Calculations on the (111) facet of monoclinic SrCa2SnTe4 (strontium calcium tin telluride) (space group P2/m) (top layer SrCa2SnTe4, then SrCa2SnTe4, from the bulk band edges) with HSE06 yield a valence band maximum below the vacuum level of 4.68 eV.